Calculated properties

Compound	Case	Method	Remark	Result
amorphous SiO₂ with an amorphous HfO₂ overlayer	O atom (bonded to 3 Hf at 1.92 to 2.13 Å; 3.9 Å from the defect's centre; 3.2 Å into the amorphous HfO2 from the interface) at an O vacancy (charge +2; 5.5 Å into the amorphous HfO2 from the interface) in a stack	r²SCAN ΔSCF on HSE06 geometries	atoms' shifts narrowly missed their lab check; one small model of the interface	core-level O 1s binding-energy shift (relative to the mean line inside the amorphous HfO2 without the defect) 0.32 eV
gas-phase reaction SiI(CH3)3 → Si(CH2)(CH3)2 + HI	-	rev-vdW-DF2//PBE0-D3(BJ)	not checked against measurements	reaction enthalpy at 298 K 290.1 kJ/mol
reaction Mo(N(CH3)2)N* → MoN* + N(CH3)2* on Mo/N-terminated β-Mo2N(001)	-	r²SCAN+rVV10//rev-vdW-DF2	this method puts whole depositions too far uphill	reaction energy (each species adsorbed separately) 0.85 eV
BH₃ adsorption on Si(100)-2×1 with a single Cl on each atom of every dimer	coverage 0.85 × 10¹⁴ cm⁻², molecular state	HSE06-D3//r²SCAN+rVV10	not checked against measurements; counts from the monomer, though the vapour can be largely dimers; at best metastable, as a reacted form is lower in r2SCAN+rVV10	adsorption energy (negative if bound) -0.35 eV
W(110) with an ordered (2×1) O adlayer in triply coordinated sites at θ = 1/2	reaction SiMe3(NMe2) → SiMe3* + NMe2* (dissociative adsorption), periodic surface cell, 1.13 nm²	RPBE//r²SCAN+rVV10	not checked against measurements	adsorption energy before reaction (negative if bound) 0.77 eV; reaction energy (from the separated reactants to the product) 0.63 eV; reaction energy (from the separated reactants to the product, at the best site found) 0.29 eV
elementary step Mo(CH₃)Cl₄* + * → MoCl₄* + CH₃* on Mo(321)	-	harmonic transition-state theory on optB88-vdW//rev-vdW-DF2	the same calculation in rev-vdW-DF2 missed its lab check on barriers; only an estimate, as no saddle converged	log10 of the forward rate constant in s⁻¹ (200 °C) 9.4; log10 of the forward rate constant in s⁻¹ (300 °C) 10.0; log10 of the forward rate constant in s⁻¹ (400 °C) 10.4; log10 of the backward rate constant in s⁻¹ (300 °C, per site at unit coverages) -0.7
6.25 cat.% Gd + 3.12 cat.% Ti co-doped tetragonal Hf₀.₅Zr₀.₅O₂ (P42/nmc) with compensating O vacancies on 1.56% of O sites	0 GPa, Zr₁₅Hf₁₄Gd₂TiO₆₃ quasirandom supercell, single configuration	r2SCAN	not checked against measurements; 4f levels left out	calculated band gap (counting any defect levels) 4.03 eV
silanol-terminated SiO₂(101) in the α-cristobalite structure, αOH = 4.9 OH/nm² (single silanols only)	reaction Al-O-H* + Hf(NMe2)4 → Al-O-Hf(NMe2)3* + HNMe2 (next cycle's ligand exchange; following O-H* + AlMe3 → O-AlMe2* + CH4 and then O-AlMe2* + H2O → O-AlMe(OH)* + CH4 and then O-AlMe(OH)* + H2O → O-Al(OH)2* + CH4; the grafted Al is bonded to one O and one OH of the surface), periodic surface cell, 1.63 nm²	RPBE//r²SCAN+rVV10	not checked against measurements; other bonds change too	reaction energy (from the separated reactants to the separated products) -0.19 eV; reaction energy (from the separated reactants to the adsorbed products, before desorption) -0.66 eV; desorption energy of the gaseous product 0.47 eV
a-In–Ga–Zn–O with cation ratio In:Ga:Zn = 3:1:2	Ga atom (bonded to 4 O; 3.28 Å from the defect) at interstitial H (charge -1; as H on metal; nearest metals Zn at 1.7 Å, In at 1.9 Å, In at 2.8 Å, Zn at 3.0 Å and Zn at 3.2 Å)	LAK on r²SCAN geometries	such values missed their lab check; a learned potential made the glass; usually not the lowest form at this charge; includes a lasting rearrangement of the glass	quadrupole coupling C_Q of ⁷¹Ga -7.6 MHz
amorphous MoO₃, OH coverage 4.1 nm⁻² (native MoOx model)	bis(cyclopentadienyl)dihydridomolybdenum adsorbed, A = 1.46 nm², P = 10 Pa	transition-state theory on rev-vdW-DF2//r²SCAN+rVV10	not checked against measurements; one patch of a glass that a learned potential made	log10 of the equilibrium fractional coverage by the intact molecule, ignoring reactions (250 °C) -0.5
an extra Tl atom in hydrogenated amorphous silicon carbonitride (SiCN:H) with 39% H	charge 0, mean over cells' lowest sites	HSE06 on r²SCAN geometries	not checked against measurements; the glass is a bond-switching model	solution energy (against a free Tl atom) -0.33 eV
a-In–Ga–Zn–O with cation ratio In:Ga:Zn = 2:2:1	O atom (bonded to 2 In and 1 Zn; 3.65 Å from the defect) at interstitial H (charge -1; as a hydroxyl; nearest metals Zn at 2.5 Å, In at 2.7 Å, In at 2.8 Å, Ga at 2.9 Å and Zn at 2.9 Å)	r2SCAN	not checked against measurements; a learned potential made the glass; it may ionize in a larger cell; metals trap two of the electrons, and in HSE06 such forms are almost never as stable as charge +1; includes a lasting rearrangement of the glass; without the cell's charged background, about 0.2 eV higher per unit of positive charge; with the core hole its sign may differ	initial-state O 1s binding-energy shift (relative to its element's mean in the defect-free film) -0.47 eV; initial-state O 1s binding-energy shift (relative to the same atom without the defect) 0.19 eV
clean Si(001)-(2×1) with one Ga substituted at the closest like top-layer site that is not bonded to the reaction site	reaction SiH3CH3(g) → SiH2CH3* + H* (dissociative adsorption) at the two atoms of one dimer (bare Si and bare Si), periodic surface cell, 2.36 nm²	rev-vdW-DF2//r²SCAN+rVV10	not checked against measurements	adsorption energy before reaction (negative if bound) -0.45 eV; reaction energy (from the separated reactants to the product) -2.16 eV
a-TiO₂ with a surface OH coverage of 4.1 per nm²	bis(ethylcyclopentadienyl)ruthenium adsorbed on a full inhibitor layer of trimethoxy(propyl)silane (bound by Si(nPr)(OMe)3 + H* → SiC5H13O2* + CH4O; 2.0 per nm²), less one molecule per cell,, A = 1.46 nm², P = 10 Pa	transition-state theory on r²SCAN+rVV10	not checked against measurements; one patch of a glass that a learned potential made; with estimated vibrations	log10 of the equilibrium fractional coverage by the intact molecule, ignoring reactions (250 °C) -6.1
aqueous etch step in which H2O, aided by H₃PO₄, breaks the Si-N bond of SiH-NH at one corner of the silicon nitride model cage Si₄(NH)₆ with H on the other corners	3 extra explicit H2O, [etchant] = 1 M, associative pathway	LC-ωPBE-D3(BJ)/SMD//B3LYP-D4	this method missed its lab check; rough, as its top isn't a saddle; ωB97M-V's Si-N barriers are far below those from measured etch rates	Gibbs energy barrier at 25 °C (largest rise from the reactants or any minimum reached first) 14.0 kJ/mol; log10 of the Eyring rate per bond in s⁻¹ (25 °C, 1 mol/L of etchant) 10.3
hydroxylated monoclinic HfO₂ (-111) facet with 2.3 terminal OH and 2.3 μ-OH groups per nm²	adsorbed product of the step O-H* + TaCl5 → O-TaCl4* + HCl, coverage = 0.76/nm2	r²SCAN on r²SCAN+rVV10 geometries	the product may have lower forms	shift of the vacuum level by the adsorbate (relative to the adsorbate-free surface) 0.76 eV